Task: estimate the PW6B95-D3(BJ)//ωB97X-D3(BJ) result for an intermediate of the gas-phase ligand exchange Ir(acac)(cod) + Si2H6 → IrH(cod) + CH3C(O)CHC(CH3)OSiH2SiH3 (singlet, whose only reacting bonds are the old Ir-O and the new Ir-H; acac: acetylacetonate, cod: 1,5-cyclooctadiene) (remark: not checked against measurements).
Answer: enthalpy at 298 K relative to the separated reactants -46.1 kJ/mol

Task: estimate the HSE06+D3(BJ)//r2SCAN+rVV10 result for a 4-atom Mo cluster on bare β-Si3N4(0001) (lowest form found, unreacted with the surface) (remark: the same calculation in r2SCAN+rVV10 missed its lab check; an atom lies within the surface; the surface is metastable, as it has a lower form).
Answer: binding energy per atom against isolated adatoms (positive if bound) -0.15 eV, binding energy per atom against free atoms (positive if bound) 5.10 eV and energy to split into adsorbed clusters of 2 and 2 atoms -0.37 eV

Q: What does r²SCAN give for the Σ51 (117)[1-10] symmetric tilt grain boundary in CsCl-type RhAl (remark: not checked against measurements)?
A: The work of separation is 3.69 J/m².

Task: estimate the ωB97X-D3(BJ) result for gaseous NFBr⁻ (triplet, in loosely held pieces, anion of: bromofluoronitrogen).
Answer: N-F distance 1.323 Å, N-Br distance 3.213 Å and Br-N-F angle 97 degrees